Simulation summary

gaseous MgCp(NEt2) / PBE0-D3(BJ) / electric dipole moment: 0.50 D / E_HOMO: -5.14 eV / calculated HOMO–LUMO gap: 4.82 eV / zero-point correction: 580.4 kJ mol⁻¹ / S°(298 K): 470 J/(mol K) / wavenumber of the strongest IR-active mode in the harmonic approximation: 802 cm^-1
one O2 molecule on free-standing monolayer 1H-WS2 with two S vacancies, one in each face and as close as they can be, in its physisorption well / r2SCAN+rVV10 (remark: the molecule can also react with the sheet) / O-O bond length in the molecule: 1.225 Å / maximal single-atom displacement in the host sheet: 0.00 angstrom / total m_spin: 2 μB